BaSrZrSnO6 (I-4) by DFT-PBE (remark: doubtful: the cell and its end members may not have kept one structure) → formation energy referenced to the I4/m phases of Sr2ZrSnO6 and Ba2ZrSnO6 7.807 meV/atom